Computed values

crystal, system, theory, remark, result
amorphous Ga-Zn mixed oxide with a molar Ga-to-Zn ratio of 1:1, "Zn atom (bonded to 4 O; 3.34 Å from the defect) at interstitial H (charge -1; as H on metal; nearest metals Ga at 1.6 Å, Zn at 2.4 Å, Ga at 3.0 Å, Ga at 3.2 Å and Zn at 3.3 Å)", LAK on r2SCAN geometries, such values missed their lab check; a learned potential made the glass; usually not the lowest form at this charge, ⁶⁷Zn quadrupolar coupling constant C_Q 22.4 MHz
amorphous In-Ga-Zn oxide (In:Ga:Zn = 5:1:6), "Zn atom (bonded to 5 O at 1.95 to 2.29 Å), defect-free, quenched sample 3", r2SCAN with semicore states, such values missed their lab check; a learned potential made the glass, ⁶⁷Zn quadrupolar coupling constant C_Q 22.2 MHz
amorphous InGaZnO₄ with a low mass density of 5.53 g cm⁻³, "Zn atom (bonded to 3 O; to 4 O without the defect; 3.14 Å from the defect) at an O vacancy (charge +2; the missing O was bonded to 2 In and 1 Ga; nearest metals In at 2.4 Å, In at 2.5 Å, Ga at 2.9 Å, Ga at 3.0 Å and Zn at 3.1 Å)", LAK on r2SCAN geometries, such values missed their lab check; a learned potential made the glass, ⁶⁷Zn quadrupolar coupling constant C_Q 52.2 MHz
amorphous InGaZnO_x (In/Ga/Zn molar ratio 4/1/1), "Zn atom (bonded to 4 O; 2.77 Å from the defect) at interstitial H (charge -1; as H on metal; nearest metals In at 1.8 Å, Zn at 2.1 Å, In at 2.6 Å, Zn at 2.8 Å and In at 3.0 Å)", HSE06 on r2SCAN geometries, such values missed their lab check; a learned potential made the glass; usually not the lowest form at this charge, ⁶⁷Zn quadrupolar coupling constant C_Q 18.2 MHz
amorphous InGaZnO_x (In/Ga/Zn molar ratio 1/3/2), "Zn atom (bonded to 4 O; 2.73 Å from the defect) at interstitial H (charge -1; as a hydroxyl; nearest metals Ga at 2.4 Å, Zn at 2.5 Å, Zn at 2.5 Å, Zn at 2.7 Å and Ga at 2.7 Å)", HSE06 on r2SCAN geometries, "such values missed their lab check; a learned potential made the glass; metals trap two of the electrons, and in HSE06 such forms are almost never as stable as charge +1; includes a lasting rearrangement of the glass", ⁶⁷Zn quadrupolar coupling constant C_Q -34.9 MHz
amorphous Ga-Zn mixed oxide with a molar Ga-to-Zn ratio of 1:2, "Zn atom (bonded to 2 O and 1 H; to 4 O without the defect; 1.64 Å from the defect) at interstitial H (charge -1; as H on metal; nearest metals Zn at 1.6 Å, Zn at 1.6 Å, Zn at 2.6 Å, Zn at 2.8 Å and Zn at 3.5 Å)", LAK on r2SCAN geometries, such values missed their lab check; a learned potential made the glass; usually not the lowest form at this charge; includes a lasting rearrangement of the glass, ⁶⁷Zn quadrupolar coupling constant C_Q 57.6 MHz
amorphous In-Zn mixed oxide with a molar In-to-Zn ratio of 1:3, "Zn atom (bonded to 4 O at 1.94 to 2.05 Å), sample 4, generated by quenching, no defect introduced", DFT (r2SCAN), such values missed their lab check; a learned potential made the glass, ⁶⁷Zn quadrupolar coupling constant C_Q 21.7 MHz; η (EFG) 0.77
amorphous Ga-Zn mixed oxide with a molar Ga-to-Zn ratio of 2:1, "Zn atom (bonded to 4 O; 3.98 Å from the defect) at an O vacancy holding one H (charge +1; as H on metal; the missing O was bonded to 2 Ga and 2 Zn; nearest metals Ga at 1.8 Å, Zn at 2.1 Å, Ga at 2.4 Å, Zn at 2.6 Å and Ga at 3.4 Å)", DFT (r2SCAN), such values missed their lab check; a learned potential made the glass, ⁶⁷Zn quadrupolar coupling constant C_Q -7.3 MHz; η (EFG) 0.67
amorphous InGaZnO_x (In/Ga/Zn molar ratio 1/1/4), "Zn atom (bonded to 4 O; 2.65 Å from the defect) at interstitial H (charge -1; as H on metal; nearest metals Zn at 1.6 Å, Zn at 2.0 Å, Zn at 2.5 Å, Zn at 2.7 Å and Zn at 3.1 Å)", LAK on r2SCAN geometries, such values missed their lab check; a learned potential made the glass; usually not the lowest form at this charge, ⁶⁷Zn quadrupolar coupling constant C_Q 19.8 MHz
amorphous In-Zn mixed oxide with a molar In-to-Zn ratio of 1:2, "Zn atom (bonded to 4 O at 1.91 to 2.14 Å), sample 2, generated by quenching, no defect introduced", HSE06 on r2SCAN geometries, such values missed their lab check; a learned potential made the glass, ⁶⁷Zn quadrupolar coupling constant C_Q 27.0 MHz
amorphous InGaZnO_x (In/Ga/Zn molar ratio 3/1/1), "Zn atom (bonded to 4 O at 1.89 to 2.17 Å), sample 3, generated by quenching, no defect introduced", DFT (r2SCAN), such values missed their lab check; a learned potential made the glass, ⁶⁷Zn quadrupolar coupling constant C_Q 32.1 MHz; η (EFG) 0.41
amorphous InGaZnO_x (In/Ga/Zn molar ratio 1/1/2), "Zn atom (bonded to 4 O; 3.92 Å from the defect) at interstitial H (charge -1; as a hydroxyl; nearest metals Zn at 2.3 Å, Zn at 2.4 Å, In at 2.5 Å, Zn at 2.8 Å and Zn at 3.1 Å)", DFT (r2SCAN), "such values missed their lab check; a learned potential made the glass; metals trap two of the electrons, and in HSE06 such forms are almost never as stable as charge +1; the sign means little, as η is near 1", ⁶⁷Zn quadrupolar coupling constant C_Q -16.9 MHz; η (EFG) 0.90
amorphous InGaZnO_x (In/Ga/Zn molar ratio 1/3/6), "Zn atom (bonded to 4 O; 3.85 Å from the defect) at interstitial H (charge -1; as H on metal; nearest metals Zn at 1.6 Å, Zn at 1.7 Å, Ga at 2.3 Å, Zn at 2.9 Å and Zn at 3.0 Å)", LAK on r2SCAN geometries, such values missed their lab check; a learned potential made the glass; usually not the lowest form at this charge, ⁶⁷Zn quadrupolar coupling constant C_Q 32.4 MHz
amorphous InGaZnO_x (In/Ga/Zn molar ratio 4/2/3), "Zn atom (bonded to 4 O; 3.24 Å from the defect) at interstitial H (charge -1; as a hydroxyl; nearest metals Zn at 2.5 Å, Zn at 2.5 Å, In at 2.6 Å, In at 2.9 Å and In at 3.0 Å)", DFT (r2SCAN), "such values missed their lab check; a learned potential made the glass; it may ionize in a larger cell; metals trap two of the electrons, and in HSE06 such forms are almost never as stable as charge +1", ⁶⁷Zn quadrupolar coupling constant C_Q -11.0 MHz; η (EFG) 0.60
amorphous InGaZnO_x (In/Ga/Zn molar ratio 3/1/2), "Zn atom (bonded to 4 O; 3.18 Å from the defect) at interstitial H (charge -1; as H on metal; nearest metals Zn at 1.7 Å, In at 1.9 Å, Ga at 2.4 Å, Zn at 3.2 Å and In at 3.3 Å)", HSE06 on r2SCAN geometries, such values missed their lab check; a learned potential made the glass; usually not the lowest form at this charge, ⁶⁷Zn quadrupolar coupling constant C_Q 25.1 MHz
amorphous InGaZnO_x (In/Ga/Zn molar ratio 2/3/1), "Zn atom (bonded to 4 O; 3.79 Å from the defect) at an O vacancy (charge 0; the missing O was bonded to 1 In and 2 Ga; nearest metals In at 1.4 Å, Ga at 2.0 Å, Ga at 2.5 Å, Zn at 3.5 Å and Ga at 3.5 Å)", DFT (r2SCAN), such values missed their lab check; a learned potential made the glass, ⁶⁷Zn quadrupolar coupling constant C_Q 17.3 MHz; η (EFG) 0.41
amorphous InGaZnO_x (In/Ga/Zn molar ratio 5/1/3), "Zn atom (with a share of the trapped electrons; neighbours O at 2.00, 2.05 and 2.46 Å; nearest metal Zn at 2.51 Å; 1.84 Å from the defect) at an O vacancy (charge 0; the missing O was bonded to 2 In and 2 Zn; nearest metals Zn at 1.7 Å, Zn at 1.8 Å, In at 2.4 Å, In at 2.7 Å and Zn at 2.7 Å)", DFT (r2SCAN), such values missed their lab check; a learned potential made the glass, ⁶⁷Zn quadrupolar coupling constant C_Q 30.5 MHz; η (EFG) 0.61
amorphous In-Zn mixed oxide with a molar In-to-Zn ratio of 1:5, "Zn atom (bonded to 4 O; 3.73 Å from the defect) at interstitial H (charge +1; as a hydroxyl; nearest metals Zn at 2.4 Å, Zn at 2.5 Å, Zn at 2.5 Å, Zn at 2.6 Å and Zn at 2.7 Å)", LAK on r2SCAN geometries, such values missed their lab check; a learned potential made the glass; includes a lasting rearrangement of the glass, ⁶⁷Zn quadrupolar coupling constant C_Q 18.3 MHz
amorphous InGaZnO_x (In/Ga/Zn molar ratio 2/1/1), "Zn atom (bonded to 3 O; 3.93 Å from the defect) at interstitial H (charge +1; as a hydroxyl; nearest metals Zn at 2.4 Å, Ga at 2.5 Å, In at 2.6 Å, In at 2.7 Å and In at 2.7 Å)", DFT (r2SCAN), such values missed their lab check; a learned potential made the glass, ⁶⁷Zn quadrupolar coupling constant C_Q 54.9 MHz; η (EFG) 0.13
amorphous InGaZnO_x (In/Ga/Zn molar ratio 1/2/1), "Zn atom (bonded to 5 O; 2.74 Å from the defect) at interstitial H (charge +1; as a hydroxyl; nearest metals Ga at 2.5 Å, In at 2.7 Å, Zn at 2.7 Å, In at 2.9 Å and Ga at 2.9 Å)", HSE06 on r2SCAN geometries, such values missed their lab check; a learned potential made the glass, ⁶⁷Zn quadrupolar coupling constant C_Q 20.3 MHz
amorphous In-Zn oxide (In:Zn = 1:1), "Zn atom (bonded to 5 O; 3.85 Å from the defect) at an O vacancy holding one H (charge +1; as H on metal; the missing O was bonded to 1 In and 3 Zn; nearest metals Zn at 1.9 Å, In at 1.9 Å, Zn at 2.1 Å, Zn at 2.6 Å and Zn at 3.3 Å)", LAK on r2SCAN geometries, such values missed their lab check; a learned potential made the glass, ⁶⁷Zn quadrupolar coupling constant C_Q -18.6 MHz